Calculations on the •Si≡C3 defect near the Al2O3/4H-SiC(0001) interface (0.9 Å into the 4H-SiC from interface 1, the Si face, (0001), of 4H-SiC against Al2O3, total charge 0, reaction: Si-H + H′2 → Si-H′ + HH′) with r2SCAN meta-GGA (remark: one path at one site in one model; the same calculation in HSE06 missed its lab check) yield a ΔEIS relative to a lone neutral passivated DB and H2 gas of 1.17 eV, an energy of the activated complex (ref. charge-neutral passivated site alone and free H2) of 3.01 eV and an energy of the reaction end point, taking the isolated charge-neutral passivated site plus H2(g) as zero of 1.18 eV.

With r2SCAN+rVV10, we obtain for a near-interface Ga dangling bond with three N back-bonds at SiO2 on both polar faces of Al0.25Ga0.75N (0.6 Å into the Al0.25Ga0.75N from interface 1, the metal face, (0001), of Al0.25Ga0.75N against SiO2, total charge 0, reaction: Ga-H + H′2 → Ga-H′ + HH′) (remark: one path at one site in one model; not checked against measurements) a ΔEIS relative to a lone neutral passivated DB and H2 gas of -0.08 eV and an energy of the reaction end point, taking the isolated charge-neutral passivated site plus H2(g) as zero of -0.08 eV.